Calculated properties

formula; symmetry; theory; result
PdFe3Mn; I4mm; PET-OMat-S (machine-learned potential); lowest q = 0 optical phonon frequency ν_opt (minus sign if imaginary) 118.1 1/cm
Ge5Te6; R-3m; rev-vdW-DF2; density of electronic states g(E) within roughly 0.4 eV on either side of the Fermi level 0.515 states/eV per atom